[DFT-LDA] cubic Be4Se3O [P-43m, #215], uniaxial [110] strain of +2% (remark: without LO-TO splitting): highest Γ-point phonon frequency = 656 1/cm
[DFT-LDA] monoclinic NbWTe4 [Cm, #8]: V/N = 24.9 A^3/atom